When IrRh3 (P4/mmm) is calculated with r²SCAN, the e-ph resistivity at 300 K (I ∥ ab) is 5.757 μΩ·cm, the e-ph resistivity at 300 K (I ∥ c) is 5.929 μΩ·cm, the λep is 0.401 and the electron mean free path λ (300 K) is 7.330 nm.
When ScRhPt2 (P4/mmm) (in the ScRhAu2 lattice) is calculated with GGA-PBEsol, the e-ph resistivity at 300 K (I ∥ ab) is 15.94 μΩ·cm, the e-ph resistivity at 300 K (I ∥ c) is 17.10 μΩ·cm, the λep is 0.405 and the electron mean free path λ (300 K) is 5.657 nm.
We ran r²SCAN on In3AlN3P (P3m1) (remark: doubtful) and found that its e-ph resistivity at 300 K (I ∥ ab) is 53.39 μΩ·cm, its e-ph resistivity at 300 K (I ∥ c) is 94.04 μΩ·cm, its λep is 0.264 and its electron mean free path λ (300 K) is 16.59 nm.
We ran GGA-PBEsol on calcium nickel nitride (P4_2/mmc) and found that its e-ph resistivity at 300 K (I ∥ ab) is 2.775 μΩ·cm, its e-ph resistivity at 300 K (I ∥ c) is 101.1 μΩ·cm, its λep is 0.071 and its electron mean free path λ (300 K) is 33.25 nm.
We ran r²SCAN on Zr2InSn (P4/mmm) and found that its e-ph resistivity at 300 K (I ∥ ab) is 14.65 μΩ·cm, its e-ph resistivity at 300 K (I ∥ c) is 44.34 μΩ·cm, its λep is 0.442 and its electron mean free path λ (300 K) is 7.753 nm.
When Hf3N2 (R3m) is calculated with GGA-PBEsol, the e-ph resistivity at 300 K (I ∥ ab) is 95.48 μΩ·cm, the e-ph resistivity at 300 K (I ∥ c) is 78.97 μΩ·cm, the λep is 0.802 and the electron mean free path λ (300 K) is 2.742 nm.
When Ca5Mg (P4/mmm) is calculated with r²SCAN, the e-ph resistivity at 300 K (I ∥ ab) is 12.24 μΩ·cm, the e-ph resistivity at 300 K (I ∥ c) is 12.18 μΩ·cm, the λep is 0.179 and the electron mean free path λ (300 K) is 14.86 nm.
When NbVN (P31m) is calculated with r²SCAN, the e-ph resistivity at 300 K (I ∥ ab) is 43.53 μΩ·cm, the e-ph resistivity at 300 K (I ∥ c) is 34.49 μΩ·cm, the λep is 0.419 and the electron mean free path λ (300 K) is 4.277 nm.
When Ga2InSb2 (P-3m1) is calculated with r²SCAN, the e-ph resistivity at 300 K (I ∥ ab) is 34.24 μΩ·cm, the e-ph resistivity at 300 K (I ∥ c) is 38.48 μΩ·cm, the λep is 0.727 and the electron mean free path λ (300 K) is 5.492 nm.
We ran r²SCAN on Mg7Sn (P-6m2) and found that its e-ph resistivity at 300 K (I ∥ ab) is 15.79 μΩ·cm, its e-ph resistivity at 300 K (I ∥ c) is 12.80 μΩ·cm, its λep is 0.443 and its electron mean free path λ (300 K) is 9.428 nm.
We ran r²SCAN on Lu2TeS (R-3m) and found that its e-ph resistivity at 300 K (I ∥ ab) is 47.98 μΩ·cm, its e-ph resistivity at 300 K (I ∥ c) is 210.4 μΩ·cm, its λep is 0.345 and its electron mean free path λ (300 K) is 9.460 nm.
When Ti2Rh (I4/mmm) is calculated with GGA-PBEsol, the e-ph resistivity at 300 K (I ∥ ab) is 8.237 μΩ·cm, the e-ph resistivity at 300 K (I ∥ c) is 14.68 μΩ·cm, the λep is 0.159 and the electron mean free path λ (300 K) is 15.43 nm.
We ran r²SCAN on Nb3W2Al (P4/mmm) and found that its e-ph resistivity at 300 K (I ∥ ab) is 27.34 μΩ·cm, its e-ph resistivity at 300 K (I ∥ c) is 28.18 μΩ·cm, its λep is 0.355 and its electron mean free path λ (300 K) is 6.484 nm.
We ran r²SCAN on Lu2NS (R3m) (in the Sc2NS lattice) and found that its e-ph resistivity at 300 K (I ∥ ab) is 19.84 μΩ·cm, its e-ph resistivity at 300 K (I ∥ c) is 90.76 μΩ·cm, its λep is 0.376 and its electron mean free path λ (300 K) is 6.284 nm.
When LaB2C2 (P4/mbm) is calculated with GGA-PBEsol, the e-ph resistivity at 300 K (I ∥ ab) is 11.60 μΩ·cm, the e-ph resistivity at 300 K (I ∥ c) is 22.63 μΩ·cm, the λep is 0.328 and the electron mean free path λ (300 K) is 12.82 nm.
We ran r²SCAN on Al2B (P-3m1) and found that its e-ph resistivity at 300 K (I ∥ ab) is 4.183 μΩ·cm, its e-ph resistivity at 300 K (I ∥ c) is 6.450 μΩ·cm, its λep is 0.470 and its electron mean free path λ (300 K) is 16.84 nm.
We ran GGA-PBEsol on CaF2-type cobalt disilicide (+2% isotropic strain within the (001) plane) and found that its e-ph resistivity at 300 K (I ∥ ab) is 9.704 μΩ·cm, its e-ph resistivity at 300 K (I ∥ c) is 10.51 μΩ·cm, its λep is 0.401 and its electron mean free path λ (300 K) is 9.999 nm. Measurements on unstrained CoSi2 (Fm-3m) find a resistivity of 15 μΩ cm (single crystal, 298 K, high residual resistivity from defects). Measurements on unstrained CoSi2 (fluorite, Fm-3m) find a resistivity of 15 μΩ cm (298 K, approximate).
We ran r²SCAN on WNbGeSi3 (P4/mmm) and found that its e-ph resistivity at 300 K (I ∥ ab) is 13.46 μΩ·cm, its e-ph resistivity at 300 K (I ∥ c) is 46.47 μΩ·cm, its λep is 0.200 and its electron mean free path λ (300 K) is 13.57 nm.
When SrAu2Cd (R-3m) (in the SrAu2In lattice) is calculated with r²SCAN, the e-ph resistivity at 300 K (I ∥ ab) is 9.672 μΩ·cm, the e-ph resistivity at 300 K (I ∥ c) is 34.77 μΩ·cm, the λep is 0.390 and the electron mean free path λ (300 K) is 11.40 nm.
We ran r²SCAN on BaMoRuAs2 (I-4m2) (remark: doubtful) and found that its e-ph resistivity at 300 K (I ∥ ab) is 103.2 μΩ·cm, its e-ph resistivity at 300 K (I ∥ c) is 1165 μΩ·cm, its λep is 0.978 and its electron mean free path λ (300 K) is 1.428 nm.
We ran r²SCAN on Ca2Pt3Sn (R-3m) and found that its e-ph resistivity at 300 K (I ∥ ab) is 25.74 μΩ·cm, its e-ph resistivity at 300 K (I ∥ c) is 9.908 μΩ·cm, its λep is 0.365 and its electron mean free path λ (300 K) is 8.314 nm.
We ran r²SCAN on vanadium monoboride (I4_1/amd) and found that its e-ph resistivity at 300 K (I ∥ ab) is 13.72 μΩ·cm, its e-ph resistivity at 300 K (I ∥ c) is 12.46 μΩ·cm, its λep is 0.233 and its electron mean free path λ (300 K) is 11.07 nm. In the lab, VB (Cmcm) shows a resistivity of 35 μΩ cm (approximate). In the lab, VB (CrB type, Cmcm) shows a resistivity of 35 μΩ cm.
When TiMoSi (P-62m) is calculated with GGA-PBEsol (remark: doubtful), the e-ph resistivity at 300 K (I ∥ ab) is 200.7 μΩ·cm, the e-ph resistivity at 300 K (I ∥ c) is 69.74 μΩ·cm, the λep is 1.228 and the electron mean free path λ (300 K) is 1.260 nm.
We ran GGA-PBEsol on Ir3Ge (I4/mcm) and found that its e-ph resistivity at 300 K (I ∥ ab) is 84.34 μΩ·cm, its e-ph resistivity at 300 K (I ∥ c) is 60.41 μΩ·cm, its λep is 0.289 and its electron mean free path λ (300 K) is 4.015 nm.
When WMo (P4_2/mmc) is calculated with GGA-PBEsol, the e-ph resistivity at 300 K (I ∥ ab) is 17.77 μΩ·cm, the e-ph resistivity at 300 K (I ∥ c) is 17.78 μΩ·cm, the λep is 0.351 and the electron mean free path λ (300 K) is 7.602 nm.
We ran GGA-PBEsol on BaPd2Cu3 (P6/mmm) (in the BaNi2Cu3 lattice) and found that its e-ph resistivity at 300 K (I ∥ ab) is 9.902 μΩ·cm, its e-ph resistivity at 300 K (I ∥ c) is 10.97 μΩ·cm, its λep is 0.210 and its electron mean free path λ (300 K) is 15.63 nm.
We ran r²SCAN on SrPt2Al (R-3m) and found that its e-ph resistivity at 300 K (I ∥ ab) is 9.409 μΩ·cm, its e-ph resistivity at 300 K (I ∥ c) is 42.87 μΩ·cm, its λep is 0.298 and its electron mean free path λ (300 K) is 12.47 nm.
When CaPdAgSi2 (I-4m2) is calculated with r²SCAN, the e-ph resistivity at 300 K (I ∥ ab) is 19.21 μΩ·cm, the e-ph resistivity at 300 K (I ∥ c) is 11.14 μΩ·cm, the λep is 0.411 and the electron mean free path λ (300 K) is 8.319 nm.
We ran r²SCAN on TiPdSi (P63mc) (remark: doubtful) and found that its e-ph resistivity at 300 K (I ∥ ab) is 45.41 μΩ·cm, its e-ph resistivity at 300 K (I ∥ c) is 114.1 μΩ·cm, its λep is 0.278 and its electron mean free path λ (300 K) is 14.99 nm.
We ran r²SCAN on alpha-calcium (+3% strain along [111], no Poisson relaxation) and found that its e-ph resistivity at 300 K (I ∥ ab) is 5.513 μΩ·cm, its e-ph resistivity at 300 K (I ∥ c) is 5.932 μΩ·cm, its λep is 0.128 and its electron mean free path λ (300 K) is 24.26 nm. When unstrained Ca (Fm-3m) is measured, the resistivity is 3.43 μΩ cm (293 K). When unstrained Ca (fcc, Fm-3m) is measured, the resistivity is 3.43 μΩ cm (273 K).
When Hf2PdAl3 (R-3m) (in the Hf2NiAl3 lattice) is calculated with r²SCAN, the e-ph resistivity at 300 K (I ∥ ab) is 31.22 μΩ·cm, the e-ph resistivity at 300 K (I ∥ c) is 19.24 μΩ·cm, the λep is 0.310 and the electron mean free path λ (300 K) is 6.394 nm.
When platinum (+1.5% isotropic strain within the (111) plane) is calculated with r²SCAN, the e-ph resistivity at 300 K (I ∥ ab) is 10.97 μΩ·cm, the e-ph resistivity at 300 K (I ∥ c) is 9.591 μΩ·cm, the λep is 0.716 and the electron mean free path λ (300 K) is 5.015 nm. When unstrained Pt (Fm-3m) is measured, the resistivity is 10 μΩ cm (bulk) and the electron–phonon coupling constant is 0.6 (empirical, from tunnelling, Tc and specific heat). When unstrained Pt (fcc, Fm-3m) is measured, the resistivity is 9.81 μΩ cm (273 K).